formula  symmetry  system  method  remark  result
Ga7AlSb8  Pmm2  -2.4% biaxial strain in the (001) plane, other dimensions held  PET-MAD-S 1.6 (machine-learned potential)  -  energy relative to the unstrained cell 12.22 meV/atom; mean in-plane stress, positive in tension -2.979 GPa
Hf2Ti3N5  R-3m  +2% biaxial strain in the (0001) plane  PET-OMat-S (machine-learned potential)  -  energy relative to the unstrained cell 11.93 meV/atom; mean in-plane stress, positive in tension 8.918 GPa
Ga5BAs6  P3m1  +1.5% biaxial strain in the (10-10) plane  SevenNet-l3i5 (machine-learned potential)  -  energy relative to the unstrained cell 3.448 meV/atom; mean in-plane stress, positive in tension 1.667 GPa
SnCSi2O8  C2  -1.5% biaxial strain in the (001) plane  MACE-MPA-0 (machine-learned potential)  -  energy relative to the unstrained cell 0.895 meV/atom; mean in-plane stress, positive in tension -0.767 GPa
MgInAlO4  Imma, No. 74  +2% uniaxial strain along [001], other dimensions held  BLYP  -  energy relative to the unstrained cell 2.918 meV/atom; uniaxial stress, positive in tension 4.007 GPa
In2GaP3  Imm2  +1.5% uniaxial strain along [100], other dimensions held  MACE-MPA-0 (machine-learned potential)  -  energy relative to the unstrained cell 1.985 meV/atom; uniaxial stress, positive in tension 1.691 GPa
rutile (TiO2)  -  +1.5% biaxial strain in the (100) plane  GFN1-xTB (tight binding)  -  energy relative to the unstrained cell 3.364 meV/atom; mean in-plane stress, positive in tension 3.885 GPa
Hf2Nb3  Fmmm  +1.5% biaxial strain in the (100) plane, other dimensions held  PET-OMat-S (machine-learned potential)  -  energy relative to the unstrained cell 7.233 meV/atom; mean in-plane stress, positive in tension 3.749 GPa
Cs2CuF6  Fm-3m, No. 225  -1.5% biaxial strain in the (001) plane  PBEsol  doubtful  energy relative to the unstrained cell 0.141 meV/atom
InAlGa2N3P  Pm, No. 6  -1% biaxial strain in the (001) plane  PBE  -  energy relative to the unstrained cell 2.387 meV/atom; mean in-plane stress, positive in tension -2.606 GPa
Pt2In3Ga  P-4m2  -2% uniaxial strain along [100]  MACE-MPA-0 (machine-learned potential)  -  energy relative to the unstrained cell 1.724 meV/atom; uniaxial stress, positive in tension -1.199 GPa
SnCuO2  -  2D sheet, -1.2% uniaxial strain in its plane, at right angles to a shortest lattice vector  MACE-MPA-0 (machine-learned potential)  -  energy relative to the unstrained cell 0.599 meV/atom; uniaxial stress, positive in tension -0.425 N/m
As2Te3  -  sheet, +1.6% biaxial strain in its plane  CHGNet 0.3.0 (machine-learned potential)  -  energy relative to the unstrained cell 0.523 meV/atom; mean in-plane stress, positive in tension 0.113 N/m
CdZnSSe  Pmm2, No. 25  +1.5% biaxial strain in the (100) plane  PBEsol  -  energy relative to the unstrained cell 3.267 meV/atom; mean in-plane stress, positive in tension 1.629 GPa
CuNi4GaSe8  F-43m, No. 216  +1.5% biaxial strain in the (110) plane  MACE-MPA-0 (machine-learned potential)  -  energy relative to the unstrained cell 3.080 meV/atom; mean in-plane stress, positive in tension 1.689 GPa
orthorhombic MgSiN2  -  -1.2% uniaxial strain along [010]  PBE+D3(BJ)  -  energy relative to the unstrained cell 1.040 meV/atom; uniaxial stress, positive in tension -2.598 GPa
Sb3As  R-3m, No. 166  -1.5% biaxial strain in the (0001) plane  PET-OMAD-S (machine-learned potential)  -  energy relative to the unstrained cell 2.891 meV/atom; mean in-plane stress, positive in tension -1.137 GPa
rutile SnO2  P42/mnm, No. 136  +2.4% biaxial strain in the (110) plane, other dimensions held  PBE  doubtful: it includes the strain energy of another functional's geometry  energy relative to the unstrained cell 0.347 meV/atom
InScNP  P3m1, No. 156  +2.25% biaxial strain in the (0001) plane  WC  -  energy relative to the unstrained cell 10.16 meV/atom; mean in-plane stress, positive in tension 3.719 GPa
CuO  P42/mmc, No. 131  +1.5% biaxial strain in the (001) plane  PET-OMAD-S (machine-learned potential)  -  energy relative to the unstrained cell 2.375 meV/atom; mean in-plane stress, positive in tension 2.342 GPa
AgCu2Ge  Pm  -4.5% uniaxial strain along [010], other dimensions held  r2SCAN  doubtful  energy relative to the unstrained cell 18.41 meV/atom
ZnSnAl4O8  C2/m, No. 12  +0.75% biaxial strain in the (001) plane  PBEsol  -  energy relative to the unstrained cell 0.922 meV/atom; mean in-plane stress, positive in tension 2.087 GPa
HfZr3O8  Pm  +1.2% biaxial strain in the (001) plane  MACE-MPA-0+D3(BJ) (machine-learned potential)  -  energy relative to the unstrained cell 2.784 meV/atom; mean in-plane stress, positive in tension 3.020 GPa
Ba3Ti2O7  Fmm2  +1% biaxial strain in the (001) plane  PET-MAD-S 1.6 (machine-learned potential)  -  energy relative to the unstrained cell 2.246 meV/atom; mean in-plane stress, positive in tension 2.446 GPa
TiSn3O8  Immm, No. 71  -4.5% uniaxial strain along [100], other dimensions held  PET-MAD-S 1.6 (machine-learned potential)  -  energy relative to the unstrained cell 34.99 meV/atom; uniaxial stress, positive in tension -22.28 GPa
Sc3AlN4  C2/m  -2.4% biaxial strain in the (001) plane  PET-OMat-S (machine-learned potential)  -  energy relative to the unstrained cell 18.21 meV/atom; mean in-plane stress, positive in tension -11.72 GPa
In2Ga2P3As  R3m, No. 160  +3% uniaxial strain along [0001], other dimensions held  LDA  -  energy relative to the unstrained cell 9.212 meV/atom; uniaxial stress, positive in tension 4.134 GPa
Ti2CS2  I4/mmm, No. 139  -0.5% biaxial strain in the (001) plane  optB88-vdW  -  energy relative to the unstrained cell 0.802 meV/atom; mean in-plane stress, positive in tension -1.686 GPa
elpasolite Na2LiAlH6  -  -2% uniaxial strain along [110]  PET-OMAD-S (machine-learned potential)  -  energy relative to the unstrained cell 0.892 meV/atom; uniaxial stress, positive in tension -1.503 GPa
Pt3S2Se4  P-3m1  -1.5% uniaxial strain along [11-20]  PBE+D3(BJ)  -  energy relative to the unstrained cell 1.855 meV/atom; uniaxial stress, positive in tension -2.094 GPa
Sn2Ge2SeS2Te  Pm, No. 6  -0.8% uniaxial strain along [001]  rev-vdW-DF2  -  energy relative to the unstrained cell 0.266 meV/atom; uniaxial stress, positive in tension -0.352 GPa
Mg2Hg3Zn3S8  P3m1, No. 156  +2% biaxial strain in the (0001) plane  MACE-MPA-0 (machine-learned potential)  -  energy relative to the unstrained cell 5.444 meV/atom; mean in-plane stress, positive in tension 1.819 GPa